Compound  Space group  System  Method  Remark  Surface energy γ [J/m^2]
TaSiC2(010) surface  Cm  t_film = 4.9 Å  SOGGA  doubtful: it includes the strain energy of another functional's geometry  2.15
VTa2NbC4(11-20) surface  R3m  t_film = 7.7 Å  r²SCAN  -  3.34